{"formula": "MoGe2", "sg": "Pnma", "xc": "WC", "computed band gap [eV]": 0.00, "experimental value": "MoGe2 (phase not stated): band gap = 0 eV (metallic, no gap)"}
{"formula": "InGaBAs3 (11-20)", "sg": "P3m1, No. 156", "case": "film thickness 5.9 Å", "xc": "DFT (r2SCAN)", "computed band gap [eV]": 0.37}
{"formula": "ordered Ge0.75Si0.25 (11-20)", "sg": "P3m1, No. 156", "case": "9.9 Å thick hydrogen-passivated film", "xc": "hybrid DFT (HSE06)", "computed band gap [eV]": 1.80}
{"formula": "Sr2HfO4 (010)", "sg": "Pbam, No. 55", "case": "film thickness 5.2 Å", "xc": "PBE0@PBE", "computed band gap [eV]": 4.65}